| compound | symmetry | theory | remark | result |
|---|---|---|---|---|
| Ta3In | Pm-3n | DFT (PBE) | - | heat of formation 0.14 eV/atom |
| Cs3YSb2 | #72 | r2SCAN meta-GGA | - | total magnetic moment per atom 0.00 Bohr magnetons per atom |
| Zr2Ti2As3 | I213 | r2SCAN meta-GGA | - | mass per unit volume 6.65 g/cm³; decomposition energy ΔE_d (compound minus competing phases) 148 meV/atom; E_coh 5.22 eV/atom; electronic density of states at the Fermi level N(E_F) 0.77 per eV per atom |
| YAu | #63 | r2SCAN meta-GGA | - | shear modulus G 18 GPa; Young's modulus E 50 GPa |
| CeCdF6 | Pmn21 | r2SCAN meta-GGA | - | mass per unit volume 5.96 g/cm³; decomposition energy ΔE_d (compound minus competing phases) -9 meV/atom; E_coh 4.72 eV/atom |
| Li2NiFeO4 | #10 | r2SCAN meta-GGA | - | heat of formation -1.69 eV/atom |
| V5F12 | #149 | r2SCAN+U | - | mass per unit volume 3.92 g/cm³; electronic density of states at the Fermi level N(E_F) 0.52 per eV per atom |
| calcium dioxide (CaO2) | #33 | r2SCAN meta-GGA | - | calculated minimum direct energy gap 4.23 eV |
| Zn2HfS4 | P-3m1 | r2SCAN+rVV10 | - | total magnetic moment per atom 0.00 Bohr magnetons per atom |
| MnP-type iron monoarsenide | #62 | r2SCAN meta-GGA | - | total magnetic moment per atom 0.00 Bohr magnetons per atom |
| LuAsOBr | P-3m1 | r2SCAN meta-GGA | - | cell volume per atom 22.7 A^3/atom |
| KF2 | #139 | r2SCAN meta-GGA | - | cell volume per atom 16.5 A^3/atom |
| LiSmSe2 | #166 | DFT (PBEsol) | 4f moments left out | total magnetic moment per atom 0.00 Bohr magnetons per atom |
| EuH2B2O3 | #4 | r2SCAN+U, with Eu²⁺ and U = 5 eV | - | r2SCAN+U energy of the lowest unoccupied 4f state 11.9 eV; r2SCAN+U energy of the highest occupied 4f state 1.3 eV |
| Fe2Se3 | Cc | r2SCAN meta-GGA | - | mass per unit volume 4.74 g/cm³; E_coh 3.70 eV/atom |
| Cs2TiSn3O9 | P63/m | r2SCANh | - | calculated minimum direct energy gap 3.61 eV; bandgap calculated with spin–orbit coupling (SOC) 3.54 eV; mass per unit volume 5.09 g/cm³; decomposition energy ΔE_d (compound minus competing phases) 178 meV/atom |